First-principles data

formula, symmetry, case, functional, remark, result
NiAl3 intermetallic, "Pmmm, no. 47", -, DFT-LDA, doubtful, average vF 7.492 10⁵ m/s
TeSeO4, "C2221, no. 20", -, r²SCAN, -, average bond length from Se to its 4 closest atoms 1.874 Å
CdZn2SeS2, "Cc, no. 9", -, HSE, -, calculated bandgap 2.44 eV
Ga4AsPSb2, "I-4, no. 82", +1.5% [100] uniaxial strain, DFT-LDA, -, lowest q = 0 optical phonon frequency ν_opt (minus sign if imaginary) 67.46 1/cm